Calculated properties

## CaMgF4, slab model of the (001) surface, thickness t ≈ 8 Å (ordered-cell indices)
LDA results
ionisation energy: 7.86 eV